Calculated properties

At the PBE0-D3(BJ)//ωB97X-D3(BJ) level, the vapor-phase elimination of atomic F from AlFI2 to give AlI2 (remark: not checked against measurements) shows a bond dissociation energy at 0 K of 6.17 eV.
According to B2GP-PLYP-D3(BJ)//ωB97X-D3(BJ), the gas-phase dissociation Se(OH)(OiPr) → Se(OH) + OiPr (remark: not checked against measurements) has a bond dissociation energy at 0 K of 2.52 eV.
According to r2SCAN-D4//ωB97X-D3(BJ), the gas-phase dissociation C2HF → C2F + H (parent molecule: fluoroacetylene) (remark: not checked against measurements) has a bond dissociation energy at 0 K of 5.49 eV.
At the r2SCAN-D4//ωB97X-D3(BJ) level, the gas-phase dissociation MoHF → MoF + H (remark: not checked against measurements) shows a bond dissociation energy at 0 K of 2.53 eV.